Simulation summary

HSE predicts that the neutral Ti vacancy (V_Ti) in SrTiF5 (C2/c, #15) (28-atom cell, chemical potentials of the pure elements) (remark: doubtful: it includes the strain energy of another functional's geometry) has a formation enthalpy of 6.44 eV.